First-principles data

Within r2SCAN on r2SCAN+rVV10 geometries, the adsorbed product of the step O-SiH(NMe2)2* → O-SiH2(NMe2)* + MeN=CH2 (earlier: SiH(NMe2)3 binds at O-H and loses NMe2 as HNMe2) on a-SiO₂ (4.1 OH/nm²) (adsorption density 0.69 nm⁻²) (remark: one small patch, and a learned potential made the glass; the surface is metastable, as it has a lower form; the product may have lower forms) is found to have a shift of the vacuum level by the adsorbate (relative to the adsorbate-free surface) of -0.16 eV.
Within optB88-vdW//rev-vdW-DF2, AlHI₂* → AlHI* + I* on Cu(111) (remark: the same calculation in rev-vdW-DF2 missed its lab check) is found to have an activation barrier from the adsorbed reactant of 0.07 eV and an energy of the transition state relative to the gas-phase reactant of -2.09 eV.